{"compound": "Pt2SSe", "space_group": "P-4m2, No. 115", "method": "SevenNet-0 (machine-learned potential)", "volume [Å³ per atom]": 20.6}
{"compound": "FeNi3", "space_group": "I4/mmm, No. 139", "method": "PBEsol", "magnetic moment [μB per atom]": 1.13, "lab value": "FeNi3 (Cu3Au type, Pm-3m): saturation moment per atom 1.2 μB (0 K, ordered state)"}
{"compound": "In2O3", "space_group": "Cmc21, No. 36", "system": "biaxially strained by +3% in the (001) plane", "method": "r²SCAN", "energy relative to the unstrained cell [meV/atom]": 11.06, "mean in-plane stress, positive in tension [GPa]": 3.018}
{"compound": "MnFeNi6", "space_group": "P4/mmm, No. 123", "system": "under +3.6% shear between [110] and [001]", "method": "PBEsol", "mean distance to the nearest neighbour [Å]": 2.434, "shortest distance from Ni to its first shell of neighbours [Å]": 2.420, "longest distance from Ni to its first shell of neighbours [Å]": 2.537}
{"compound": "Cs2NaCoC6N6", "space_group": "Fm-3m, No. 225", "system": "biaxially strained by +2.4% in the (001) plane", "method": "r²SCAN", "energy relative to the unstrained cell [meV/atom]": 3.554, "mean in-plane stress, positive in tension [GPa]": 1.282}
{"compound": "AsS", "space_group": "P63mc, No. 186", "method": "HSE06+D3(BJ)", "remark": "doubtful: it includes the strain energy of another functional's geometry", "formation energy [eV per atom]": 0.50, "lab value": "AsS (realgar, P21/c): formation enthalpy -30.9 kJ/mol (298.15 K)"}
{"compound": "Co3PdNi4", "space_group": "C2/m, No. 12", "method": "MGGAC", "remark": "doubtful: the run may have ended in a false, metastable or unconverged electronic or spin state", "magnetic moment [μB per atom]": 1.10}
{"compound": "C24H14N2O2Se2", "space_group": "P21/c, No. 14", "method": "HSEsol", "remark": "doubtful", "electron effective mass [electron masses]": 4.36}
{"compound": "WTe3", "space_group": "Cmcm, No. 63", "system": "under +3.6% shear between [001] and [100]", "method": "BEEF-vdW", "density of states within about 0.2 eV of the Fermi level [states/eV per atom]": 0.407, "energy relative to the unstrained cell [meV/atom]": 5.719, "shear stress [GPa]": 1.878}
{"compound": "Li2PbSnS2Se2", "space_group": "P2, No. 3", "system": "biaxially strained by +0.75% in the (001) plane", "method": "HSE06", "theoretical smallest direct gap [eV]": 2.843, "energy relative to the unstrained cell [meV/atom]": 0.358, "mean in-plane stress, positive in tension [GPa]": 0.395}
{"compound": "Cs2InSb", "space_group": "P21/m", "method": "AM05", "hole mass (harmonic mean over directions) [m_e]": 0.968}
{"compound": "TiNbO4", "space_group": "C2/m, No. 12", "method": "r²SCAN", "remark": "doubtful: the average over energy may be far from the value at the Fermi level itself, and can even change the other way", "density of states within about 0.4 eV of the Fermi level [states/eV per atom]": 0.547}
{"compound": "Al5InP2As4", "space_group": "P3m1, No. 156", "method": "r²SCAN", "electron effective mass [electron masses]": 0.33}
{"compound": "VMnFeAl", "space_group": "F-43m, No. 216", "method": "LDA", "volume [Å³ per atom]": 11.2}
{"compound": "PdHgF6", "space_group": "R-3, No. 148", "method": "PBEsol", "volume [Å³ per atom]": 13.9}
{"compound": "Sr2PdGa3", "space_group": "Fmmm", "method": "vdW-DF-C09", "density of states within about 0.4 eV of the Fermi level [states/eV per atom]": 0.635}
{"compound": "Al4P2AsSb", "space_group": "P3m1, No. 156", "method": "r²SCAN", "theoretical band gap [eV]": 0.70}
{"compound": "WReSeS3", "system": "2D slab, uniaxial strain of +2% parallel to the shortest primitive vector", "method": "LDA", "remark": "doubtful", "work function [eV]": 4.24}
{"compound": "Cu2HgSiS2TeSe", "space_group": "P1, No. 1", "method": "r²SCANh", "theoretical band gap [eV]": 1.05}
{"compound": "Zr2CdN", "space_group": "Cmcm, No. 63", "method": "N12", "formation energy [eV per atom]": -0.97}
{"compound": "TiTa3C4", "space_group": "C2/m", "method": "r²SCAN", "density [g/cm³]": 12.14, "mean distance to the nearest neighbour [Å]": 2.201, "lattice constant a [Å]": 10.41, "lattice constant b [Å]": 3.139, "lattice constant c [Å]": 5.436, "β of the conventional cell [°]": 100.1}
{"compound": "HfAg8", "space_group": "I4/mmm, No. 139", "method": "r²SCAN", "bulk modulus [GPa]": 107}
{"compound": "Sb3S4", "space_group": "R-3m, No. 166", "method": "r²SCAN+D4", "remark": "doubtful: it includes the strain energy of another functional's geometry", "formation energy [eV per atom]": -0.18}
{"compound": "Mg4Hg2S5Se", "space_group": "P3m1, No. 156", "method": "r²SCAN", "electron effective mass [electron masses]": 0.16}